compound, symmetry, system, theory, remark, electron band mass [mₑ]
Na2MoO4 (sodium molybdate), Fd-3m, +1% axial strain along [001] at fixed cross-section, LAK, doubtful, 4.80